Simulation summary

GW (G₀W₀@PBE) gives AsSbSTe₂ [R3m] (under 4 GPa pressure) (remark: doubtful: the step to a band edge, which was taken from another method's bands, may not hold here) a calculated smallest direct gap of 0.189 eV.
PBE0@PBE gives a sheet of GeSb2SeTe3 a calculated smallest direct gap of 1.544 eV.